Computed values

ωB97M-V/SMD//B3LYP-D4 predicts that the intermediate in the aqueous cleavage of the Si-N bond of Si(OSi(OH)3)(OH)2-NHSiH3 (a cluster model of nitride with silica on it) by H3PO4 (3 further explicit waters, etchant at 1 mol/L, associative path; at this point: adduct) has a Si-N WBO (bond to leaving group) of 0.40, an IAO charge on the central Si atom of 1.86 e and a partial charge on the leaving nitrogen from intrinsic atomic orbital analysis of -0.94 e.

RPBE//r2SCAN+rVV10 predicts that the reaction Cl(g) → Cl(surface) on initially bare Mo(110), after adsorbing 3.6 Cl per nm² (0.84 nm² cell) (remark: r2SCAN+rVV10 missed its lab check) has an average reaction energy from zero to this coverage of -3.85 eV.

HSE06 gives a substitutional Pd impurity at the Hf site (PdHf) in tetragonal HfO2 (hafnium(IV) oxide) in P42/nmc, no. 137 (remark: this charge state isn't settled) a r_min(Pd–O), charge state q = -1 of 1.95 Å, an off-centre displacement of the Pd atom at charge -1 of 0.33 Å, a r_min(Pd–O), charge state q = -2 of 1.94 Å, an off-centre displacement of the Pd atom at charge -2 of 1.00 Å, a r_min(Pd–O), charge state q = -3 of 2.08 Å and an off-centre displacement of the Pd atom at charge -3 of 0.92 Å.

r2SCAN + T-matrix and Boltzmann transport predicts that a substitutional Nb impurity at the Al site (NbAl) in alpha-aluminum(III) oxide in R-3c, no. 167 (charge state +2, free-carrier scattering neglected, defect concentration 1 × 10²⁰ cm⁻³, T = 300 K, RTA) (remark: this method missed its lab check on dopants that give free carriers; the defect's scattering is probably a little low; may not be converged in the phonon mesh) has a frequency at which the cumulative κL reaches 50% of its total of 4.1 THz and a phonon mean free path (MFP) at which cumulative κ reaches 50% of the total of 44 nm.

LAK on r2SCAN geometries predicts that an O atom (bonded to 2 In and 1 Ga; 3.54 Å from the defect) at interstitial H (charge -1; as a hydroxyl; nearest metals In at 2.7 Å, In at 2.7 Å, In at 2.7 Å, Ga at 2.8 Å and In at 3.2 Å) in a-InGaO (In:Ga = 3:1) (remark: such values missed their lab check; a learned potential made the glass; metals trap two of the electrons, and in HSE06 such forms are almost never as stable as charge +1; includes a lasting rearrangement of the glass) has a ¹⁷O quadrupole coupling constant (C_Q) of 4.82 MHz.

r2SCAN+rVV10 predicts that F-substituted anatase TiO2(101), with 5.2 O/nm² of the initially bare surface replaced by 2 F per O (1.16 nm² surface cell) (remark: from a provisional projection) has a mean ICOHP of the intact Ti–O back bonds before modification, for surface Ti bonded to 1 F of the added atoms of -3.76 eV and a mean ICOHP per intact Ti–O back bond in the modified surface, surface Ti carrying 1 added F of -4.35 eV.

PBEsol ΔSCF on HSE06 geometries gives a Si atom (bonded to 1 O at 1.68 Å and 3 Si at 2.38 to 2.59 Å; 1.4 Å from the defect's centre; 0.4 Å into the Si0.75Ge0.25 from the interface) at an O vacancy (charge 0; 0.7 Å into the amorphous SiO2 from the interface) in a stack of SiO2-capped Si0.75Ge0.25(001) pseudomorphically strained to silicon (remark: atoms' shifts narrowly missed their lab check; one small model of the interface; the alloy is an ordered stand-in; the frozen core made Si's shifts 12% too large in test molecules) a Si 2p binding energy shift referenced to the average in the interior of defect-free Si0.75Ge0.25 of 1.43 eV, an initial-state term of the Si 2p XPS chemical shift, measured from the mean peak position within the Si0.75Ge0.25 layer of the defect-free model of 1.11 eV and a final-state contribution to the Si 2p binding-energy shift relative to the mean line inside defect-free Si0.75Ge0.25 of 0.32 eV.

B3LYP-D4/C-PCM predicts that the second intermediate in the aqueous cleavage of the Si-Si bond of SiH(OH)-Si on an edge of a ten-atom cage cut from silicon and capped with H, as on a (100) face (a cluster model of silicon) by HF2⁻ (3 further explicit waters, etchant at 1 mol/L, associative path; at this point: with the bond broken and a new group on the center) has a Si–Si distance to the leaving group of 4.237 Å, an interatomic distance between Si and F in the new bond of 1.638 Å and a bond angle between the newly attached and departing groups of 107 degrees.

HSE06 predicts that a C–P defect pair (CN–PSi) in beta-trisilicon tetranitride (charge +1, spin 1/2, on the N site with 3 Si at a mean 1.73 Å, about Cs symmetry, nucleus: N with 3 Si at 1.73 Å, 2.88 Å from the atom with the most spin, mean of 2 alike) has an isotropic part of the nitrogen-14 hyperfine tensor of 1.27 MHz, a dipolar hyperfine coupling T of ¹⁴N (A∥ = A_iso + 2T) of 0.80 MHz, an e²Qq/h (¹⁴N) of -2.26 MHz, an asymmetry parameter of the electric-field-gradient (EFG) tensor of 0.13, a net unpaired spin inside the atomic Voronoi polyhedron of 0.011 electrons and a l = 0 projected spin population in the atom's PAW sphere of 0.001 electrons.

harmonic transition-state theory on RPBE//rev-vdW-DF2 gives the reaction dmap* → CH3N(CH3)CH2C(CH3)O* + H* on Ni/Si-terminated NiSi(111) precovered with 10.4 O per nm² (1.16 nm² cell, dmap: 1-dimethylamino-2-propoxide) (remark: the surface itself rearranges; the layer rearranges into a lower form than its reference; the layer has a lower arrangement that the search missed; the search may have missed a lower arrangement of the layer; may include a further rebuilding of the surface; may be too fast, as any rise to the separated fragments isn't counted) a log10 kb (s⁻¹ per site, unit coverages) at 300 °C of -3.1.

r²SCAN predicts that an In atom (bonded to 5 O; 3.96 Å from the defect) at an O vacancy holding one H (charge -1; as H on metal; the missing O was bonded to 1 In, 1 Ga and 1 Zn; nearest metals In at 1.5 Å, Ga at 1.7 Å, Zn at 1.9 Å, Zn at 3.4 Å and Zn at 3.4 Å) in InGaZnO4 (amorphous, low density, 5.24 g/cm³) (remark: such values missed their lab check, which had only other elements; a learned potential made the glass; metals trap two of the electrons, and in HSE06 such forms are almost never as stable as charge +1) has a QCC C_Q for In-115 of -162 MHz and an EFG tensor asymmetry of 0.82.

optB88-vdW//rev-vdW-DF2 predicts that the CH2C(C)C(CH2)CH2/Ru(10-15) adsorption system (remark: the same calculation in rev-vdW-DF2 missed its lab check) has a formation energy with CH4(g) and H2(g) as reference states of 4.25 eV.